4H-SiC, V$_\text{Si}$–C$_\text{Si}$ center, 4H host, one h and one k site of the Si sublattice, -1 charge state, spin-3/2, near-Cs symmetry by r²SCAN on HSE06 geometries -> net spin magnetization summed over all C sites 2.88 electrons, net spin magnetization summed over all Si sites 0.12 electrons